First-principles data

r²SCAN run on Sr2CuHfS5 in Cmc21 finished: Hf NQCC (absolute value) = 991 MHz, Hf NQR frequency ν_NQR (highest line) = 207 MHz
r²SCAN run on FeNi4S4 in I-42m finished: optical reflectivity R at 450 nm = 49 %, optical reflectivity R at 550 nm = 57 %, optical reflectivity R at 633 nm = 59 %, optical reflectivity R at 650 nm = 59 %
r2SCAN+rVV10 run on Ta2Sb2S7 in Imm2, Mössbauer hyperfine parameters of 121Sb finished: isomer shift (IS) at the Sb site relative to InSb = -3.88 mm/s, eQV_zz(Sb) = 9.33 mm/s, EFG tensor eigenvalue V_zz for Sb = -21.3 ×10²¹ V/m², EFG asymmetry parameter η at the Sb site = 0.45
r²SCAN run on Co17Ca2 in R-3m finished: N_3d(E_F) of Ca in states/(eV·Ca atom) = 0.26, N_3d(E_F) of Co in states/(eV·Co atom) = 0.66
r²SCAN run on CsSi in P-43n finished: Pugh's ductility index (B/G) = 2.35, longitudinal sound velocity v_L = 2.49 km/s, sound velocity v_T (shear mode) = 1.30 km/s, mean sound velocity v_m = 1.45 km/s, Debye temperature θ_D = 127 K, κ_min = 0.24 W m⁻¹ K⁻¹
r2SCAN+U run on Li2FeAsO7C in P2_1/m finished: electron effective mass along [100] = 3.4 m_0
r²SCAN run on Sc2Mn3Si in P63/mmc (remark: metallic, and in good metals electrons carry most of the heat) finished: Pugh's ductility index (B/G) = 1.10, longitudinal sound velocity v_L = 5.97 km/s, sound velocity v_T (shear mode) = 3.83 km/s, mean sound velocity v_m = 4.21 km/s, Debye temperature θ_D = 496 K, κ_min = 1.2 W m⁻¹ K⁻¹
r2SCAN+rVV10 shifted to the HSE06 gap run on PtSe2 in Pbca finished: long-wavelength refractive index = 3.21, optical dielectric constant = 10.3, RI at 589 nm = 3.86, long-wavelength Δn = 0.719, birefringence at 589 nm = 0.941, direct absorption onset at α = 1 μm⁻¹ = 2.11 eV
r²SCAN run on Au2PtAl in P4mm finished: colour parameter L* = 84, CIELAB a* = 6, colour coordinate b* = 11, metric chroma C*_ab = 13
r2SCAN + SOC run on SnGa5Y3O14 in P321 finished: magnitude of the valence-band spin splitting = 16 meV, CB spin splitting = 0.00 meV
r²SCAN run on La3IrPt2Ga3 in P-62m finished: bare Drude plasma energy = 3.44 eV, unscreened plasma energy (minimum over polarisation directions) = 3.10 eV, ħω of the lowest plasmon = 13.73 eV, α_s (opaque sample) = 44 %, visible transmittance T_vis at a film thickness of 10 nm = 30 %, spectral width of the indefinite-permittivity range = 0.00 eV
r²SCAN run on Y3Fe in Pnma finished: g(E_F) = 0.97 per eV per atom
r²SCAN run on Ca2HgOsO6 in R3 finished: ⟨V_Bader⟩(Ca) = 12.0 Å3, ⟨V_Bader⟩(Hg) = 22.6 Å3, ⟨V_Bader⟩(Os) = 10.3 Å3, ⟨V_Bader⟩(O) = 14.7 Å3
HSE06 run on elpasolite BiNaCs2F6 finished: calculated band gap = 6.5 eV
r2SCAN+U run on PuNa2O4 in Pbam finished: ⟨V_Bader⟩(Na) = 8.3 Å3, ⟨V_Bader⟩(Pu) = 14.4 Å3, ⟨V_Bader⟩(O) = 15.8 Å3
r²SCAN run on Nb2ZrB6 in P6/mmm (remark: metallic, and in good metals electrons carry most of the heat) finished: Pugh's ductility index (B/G) = 1.26, longitudinal sound velocity v_L = 9.28 km/s, sound velocity v_T (shear mode) = 5.76 km/s, mean sound velocity v_m = 6.35 km/s, Debye temperature θ_D = 891 K, κ_min = 2.6 W m⁻¹ K⁻¹